delafossite copper indium oxide(11-20) surface, 5.0 Å film
functional: PBE
IP: 4.69 eV

silica (SiO2) (Cc, no. 9), (010) facet, 8.8 Å film
functional: SevenNet-l3i5 (machine-learned potential)
specific surface energy: 1.71 J m-2
observed: SiO2 (amorphous): mean surface energy 0.259 J/m² (296 K, surface enthalpy, dried precipitated silica gel, heat of solution calorimetry)

NbVC(010) surface (P21/m, no. 11), 6.0 Å film
functional: PBEsol
calculated band-gap energy: 0.00 eV

ordered YSc1.5In1.5N4 (Pmm2, no. 25)
functional: PBE
E_f: -0.96 eV per atom